Simulation summary

According to rev-vdW-DF2, the reaction IrF2* + H* → IrF* + HF* on Si-terminated IrSi(011) (axes b < a < c) precovered with 10.2 F per nm² (A = 1.57 nm²) (remark: the layer has a lower arrangement that the search missed; the surface itself rearranges; the search may have missed a lower arrangement of the layer; may include a further rebuilding of the surface) has a r(Ir···F) of the scissile bond in the transition structure of 2.05 angstrom, a F–H distance in the transition state, forming bond of 1.46 angstrom, a rigid-slab imaginary frequency at the first-order saddle point, given as a positive number of 275 cm^-1, a q_ads(TS), net Bader charge of -0.82 e and a ZPE correction to E_a,fwd of -0.06 eV.